Computed values

Q: What does MACE-MPA-0 (machine-learned potential) give for BaSrZrTaO6 (space group F-43m)?
A: The ΔH_f is -3.2 eV/atom.

Task: estimate the r2SCAN result for BaIr8P4 (space group I4/m).
Answer: ΔH_f -0.6 eV/atom

Q: What does HSE06 give for Ti4SiC2 (space group Cmcm, #63)?
A: The ΔH_f is -0.9 eV/atom.

Q: What does r2SCAN give for Ni6CoPt (space group P-6m2, #187)?
A: The ΔH_f is 0.0 eV/atom.

Q: What does PBEsol give for Hf5MnFe4 (space group P4/mmm, #123)?
A: The ΔH_f is -0.3 eV/atom.

Task: estimate the r2SCAN+SOC result for YHf2N3 (space group P-3m1, #164).
Answer: ΔH_f -1.9 eV/atom

Task: estimate the MACE-MPA-0 (machine-learned potential) result for TaNb2W13 (space group Amm2, #38).
Answer: ΔH_f -0.1 eV/atom

Q: What does PET-OMAD-S (machine-learned potential) give for Ta2CN (space group P-6m2, #187)?
A: The ΔH_f is -0.8 eV/atom.